Simulation summary

- CoNb4S9 [Cm], no spin: r²SCAN+rVV10 formation energy -0.94 eV/atom
- Ni2Pd3Te5Se5 [Cm]: r²SCAN+rVV10 formation energy -0.31 eV/atom
- NaAgSc2O4 [P2/m]: r²SCAN+rVV10 formation energy -2.80 eV/atom
- Ta16CuGe4C8Se8 [R3m]: r²SCAN formation energy -0.70 eV/atom
- Hf12TlPbGe4C6 [P-6]: r²SCAN formation energy -0.82 eV/atom
- Sr4LaThW4N12 [Cmmm]: r²SCAN formation energy -1.23 eV/atom
- LiTiPt2 [Fm-3m]: r²SCAN formation energy -0.88 eV/atom
- Pd15BeZnBi7 [P1]: r²SCAN formation energy -0.24 eV/atom
- TaW7 [P4/mmm]: r²SCAN formation energy -0.05 eV/atom
- Ti9Ta11Ge8C16 [R-3m]: r²SCAN formation energy -0.72 eV/atom
- Ta4SiS2 [I4/mcm]: r²SCAN formation energy -0.40 eV/atom
- Ba3Al4Sb2Si4O22 [P-3]: r²SCAN formation energy -2.97 eV/atom
- GdPSe [Pnma]: r²SCAN formation energy -1.60 eV/atom
- Na2NdPd2 [P4/mbm]: r²SCAN formation energy -0.16 eV/atom
- AgAuScInO4 [R3m]: r²SCAN+rVV10 formation energy -1.86 eV/atom
- AcP [Fm-3m]: HSE formation energy -1.70 eV/atom
- Ir3Cu3Ga8 [Pm-3m]: r²SCAN formation energy -0.17 eV/atom
- MoB2O4 [I-42d]: r²SCAN+U formation energy -2.31 eV/atom
- Sc2Tc3Si [P63/mmc]: r²SCAN formation energy -0.52 eV/atom
- Ba3Zr2S7 [Cmcm]: r²SCAN+rVV10 formation energy -2.12 eV/atom
- GaTi2VO8 [Cmce]: r²SCAN+rVV10 formation energy -2.86 eV/atom
- wurtzite-derived ZnSiN2: HSE formation energy -0.88 eV/atom
- Ba2Cu2Te [R-3m]: GGA-PBEsol formation energy -0.61 eV/atom
- Be(NO3)2 [I-42d]: r²SCAN+rVV10 formation energy -0.83 eV/atom
- LiSrCaMg2ScN4 [P2_1/m]: r²SCAN formation energy -1.07 eV/atom
- CuNbO3 [C2/m]: r²SCAN formation energy -2.12 eV/atom
- RbAl6Si2F27 [R32]: r²SCAN formation energy -3.69 eV/atom
- CsNaSe2 [P6_3/mmc]: r²SCAN+rVV10 formation energy -1.03 eV/atom
- NaRhSeS [R3m]: r²SCAN+rVV10 formation energy -0.87 eV/atom
- Sr2La2CuO2N2 [I4/mmm]: r²SCAN formation energy -1.93 eV/atom
- LaNi2Zn3 [Pnma]: r²SCAN formation energy -0.30 eV/atom
- ZrNb2WMoO13 [Pm]: r²SCAN formation energy -2.65 eV/atom